DFT results

* As2SO2 [P1], P1 order with 44% unlike pairs: mTASK calculated energy band gap 4.00 eV
* S (sulfur) [P3₂21], +1% strain applied along the [0001] axis: LDA calculated energy band gap 2.01 eV; vs measured: unstrained S (Fddd): band gap 2.6 eV (300 K)